With r2SCAN+rVV10 with HSE06 band edges, we obtain for GeSe monolayer/Cu(100) (remark: the sheet didn't stay whole; this method failed a lab check: a barrier's change between two contacts, against spectra) an electron barrier of 0.823 eV and a hole barrier of 1.05 eV. With r2SCAN+rVV10, we obtain for orthorhombic GeAsSe(001) with a cubic Gd2O3(110) overlayer a work of separation of 0.459 J/m², a shortest distance across of 1.84 Å and an interface dipole of -0.952 eV. With r2SCAN+rVV10, we obtain for I4/mmm TaNi2(001) on Fd-3m C(100), fit 2 (remark: this method failed a lab check: work of separation) a work of separation of 3.87 J/m². With r2SCAN, we obtain for a Be3Ta gate on amorphous HfO2 (remark: a learned potential made the glass; this method failed a lab check: effective work function on HfO₂) an effective work function of 3.61 eV. Calculations on the CaI2/GaSe vdW heterojunction with HSE06 with r2SCAN's spin-orbit shift yield a computed lower sheet's gap of 2.98 eV and a computed upper sheet's gap of 4.65 eV. Calculations on Cr(110) on Al2O3(100) (β-gallia structure) with r2SCAN+rVV10 (remark: this method failed a lab check: a work of adhesion's change between two substrates) yield a work of separation of 0.800 J/m², a work of adhesion (at most twice the metal's surface energy) of 0.797 J/m² and a contact angle of 138 degrees. When Cr on Al2O3 is measured, the work of adhesion is 2.02 J/m² (single crystal, (0001) face, liquid metal). With r2SCAN+rVV10, we obtain for rhombohedral Al2O3(01-12) with an orthorhombic TlI(010) overlayer a work of separation of 0.528 J/m², a shortest distance across of 2.75 Å and an interface dipole of -0.637 eV. With r2SCAN+rVV10 with HSE06 band edges, we obtain for the Cu(111)/Hf-terminated SrHfO3(101) interface an electron barrier of 2.77 eV.